CsTaB6O12 [R-3c], gap: G0W0
functional: the Bethe-Salpeter equation (on r2SCAN's bands)
binding energy of the lowest singlet exciton by the Bethe-Salpeter equation: 2.095 eV
height of the first bright exciton above the lowest singlet: 101 meV
separation of the lowest singlet from the first that isn't dark: 101 meV
total oscillator strength of the first bright exciton: 0.15 per nm³
best-polarised oscillator strength of the first bright exciton: 0.2 per nm³
height of the lowest singlet exciton above the lowest triplet: 226.7 meV

Rb2SnO2 [P212121]
functional: the Bethe-Salpeter equation (on r2SCAN's bands)
binding energy of the lowest singlet exciton by the Bethe-Salpeter equation: 0.631 eV
height of the first bright exciton above the lowest singlet: 0.000 meV
separation of the lowest singlet from the first that isn't dark: 0.000 meV
total oscillator strength of the first bright exciton: 1.03 per nm³
best-polarised oscillator strength of the first bright exciton: 3.1 per nm³
height of the lowest singlet exciton above the lowest triplet: 512.5 meV